DFT results

* the reaction Al(CH3)2* + Ti(CH3)Cl3* → Al(CH3)2Cl* + Ti(CH3)Cl2* on Al-terminated Al3Ti(110): r²SCAN+rVV10//rev-vdW-DF2 (remark: the same calculation in rev-vdW-DF2 missed its lab check; further bonds break past the saddle; the top lies below the separated reactants or products) reaction barrier referenced to the separately adsorbed reactants 0.34 eV
* amorphous Ga-Zn oxide (Ga:Zn = 1:1), Zn atom (neighbours O at 1.90, 2.05 and 2.09 Å; nearest metal Zn at 2.65 Å; 1.9 Å from the defect) at an O vacancy holding one H (charge 0; as H on metal; the missing O was bonded to 1 Ga and 3 Zn; nearest metals Zn at 1.8 Å, Ga at 1.9 Å, Zn at 1.9 Å, Zn at 2.0 Å and Zn at 3.7 Å): r²SCAN (remark: not checked against measurements; a learned potential made the glass; it may ionize in a larger cell; the isotropic part lacks core polarization; this form is never the stable one in HSE06) ⁶⁷Zn Fermi contact coupling constant 378 MHz, smallest-magnitude ⁶⁷Zn A-tensor principal component 366 MHz, intermediate-magnitude ⁶⁷Zn A-tensor principal component 368 MHz, largest-magnitude ⁶⁷Zn A-tensor principal component 399 MHz
* Ti2N [P42/mnm], interstitial I, under 1 bar each of HI and H2, if no compound forms: PBEsol on rescaled r²SCAN geometries (remark: not checked against measurements; the lowest interstitial has a host atom off its site, which may take a high barrier to reach; in the undisturbed crystal it would dissolve less, bind to vacancies more strongly and perhaps move faster; the small cell strains the interstitial, raising its energy) base-10 logarithm of the solid solubility of iodine at 100 °C in atoms per matrix atom -91.6, base-10 logarithm of the solid solubility of iodine at 400 °C in atoms per matrix atom -53.1, base-10 logarithm of the solid solubility of iodine at 800 °C in atoms per matrix atom -35.2
* diamond cubic Si [Fd-3m], Au on Si's site next to interstitial vanadium (V, which isn't a vacancy), net spin 1 μB at charge +1 and 2 μB at charge 0: r²SCAN (remark: may be a broken-symmetry spin state; this method missed its lab check) (+/0) CTL above the VBM 0.12 eV, (+/0) CTL below the CBM 0.65 eV
* amorphous phase of In-Ga-Zn-O with 2:1:3 cation stoichiometry, Zn atom (bonded to 4 O at 1.92 to 2.02 Å), no defects, quench #3: r²SCAN with semicore states (remark: such values missed their lab check; a learned potential made the glass) electric quadrupole interaction constant C_Q(⁶⁷Zn) 17.8 MHz
* bare WC(0001), ending in W, ordered monolayer of the amine C4H11N (R-NH2 → RNH2*, R = butyl), areal density 4.55 nm⁻², 1-molecule supercell: BEEF-vdW on rev-vdW-DF2 geometries (remark: not checked against measurements) average reaction energy per adsorbate (uncoated surface and gas as reference, negative = favourable) -1.05 eV, bare-surface work function Φ0 5.09 eV
* (3OH + H₂O)/AlN(0001) with one adsorbate on each top-layer Al, C atom (in C2H8N, which has no bond to the surface; bonded to 3 H and N; one of 2 alike) of reacted HNMe2 (turned into C2H8N (with H from the slab, with no bond to the surface)), at a coverage of 1.00/nm²: r²SCAN ΔSCF on r²SCAN+rVV10 geometries (remark: its lab check passed, but had no case like this; the slab has an unscreened polarization field; the surface is metastable, as it has a lower form; the slab's own field lowers the top's lines by roughly 0.55 eV against the substrate's; other products may be lower) binding energy Eb of the carbon 1s level with respect to the vacuum level of the surface without adsorbates (calibrated to one measured line) 291.72 eV
* initially clean Au(111) after adsorption of 27.5 O atoms per nm², 0.87 nm^2 surface supercell: r²SCAN+rVV10 (remark: a rebuilt layer, which a real surface needn't reach) average Bader effective charge of introduced O bonded to 3 Au, at least one at a height exceeding 0.6 Å above that O -0.82 e, d_avg(O–Au) for introduced O bound to 3 Au (the highest of them more than 0.6 Å above that O) 2.043 Å